Calculated properties

With r²SCAN, we obtain for ScMn6Fe6 in Immm a Sc 3d electron count per atom (filled states) of 1.9, an occupied Sc 3d band center relative to the Fermi level of -1.96 eV, a Mn 3d electron count per atom (filled states) of 5.6, an occupied Mn 3d band center relative to the Fermi level of -3.17 eV, a Fe 3d electron count per atom (filled states) of 6.8 and an occupied Fe 3d band center relative to the Fermi level of -2.52 eV. Calculations on the rubidium potassium iron sulfide RbKFe2S4 in C2 with r²SCAN+rVV10 yield an enthalpy of formation of -1.0 eV per atom. Calculations on Ba3Mn2PtO9 in R-3m with HSE06 yield a computed minimum direct band gap of 3.18 eV and a computed electronic band gap Eg with SOC included of 3.01 eV. Calculations on Rb3LaU2S6 in C2/m with r²SCAN+rVV10 yield an average Bader volume of Rb of 28.0 Å³, an average Bader volume of La of 21.7 Å³, an average Bader volume of U of 22.0 Å³ and an average Bader volume of S of 33.5 Å³. Calculations on the Mg-Mn-Ga compound MgMn2Ga2 in P4/mbm with r²SCAN yield a DOS at EF of 0.22 per eV per atom. Calculations on the uranium niobium oxide UNb3O10 in Fddd with HSE06 yield a computed electronic band gap of 2.3 eV. With r²SCAN, we obtain for Hf5ZnIn3 in P63/mcm a DOS at EF of 0.60 per eV per atom. With r²SCAN, we obtain for Ti3GeO in Cmcm (remark: metallic, and in good metals electrons carry most of the heat) a carrier thermal conductivity at 300 K according to the Wiedemann–Franz law of 15 W/(m K), a bulk modulus divided by modulus of rigidity of 2.04, a P-wave velocity VP of 7.09 km s⁻¹, a speed of sound (transverse waves) of 3.86 km s⁻¹, a Debye sound velocity vD of 4.30 km s⁻¹, a Debye temp. of 541 K and a κL,min of 1.5 W/(m K). With r²SCAN + SOC, we obtain for the thallium barium actinium oxide TlBa2AcO5 in Cmc21 a valence-band spin splitting Δv of 56 meV, a magnitude of the conduction-band spin splitting of 0.00 meV and a coefficient α of the linear-in-k spin splitting in the conduction band of 0.06 eV Å. With r²SCAN, we obtain for the lanthanum copper oxide La12Cu6O25 in C2 a C11 of 229 GPa, a C12 of 110 GPa, a C13 of 84.2 GPa, a C22 of 241 GPa, a C23 of 110 GPa and a C33 of 232 GPa. With r²SCAN, we obtain for the palladium copper telluride Pd4Cu3Te in Fmmm a Te 5p electron count per atom (filled states) of 4.0 and an occupied Te 5p band center relative to the Fermi level of -5.64 eV. Calculations on LiAgGeO3 in Pnma with HSE06 yield a computed electronic band gap of 2.5 eV.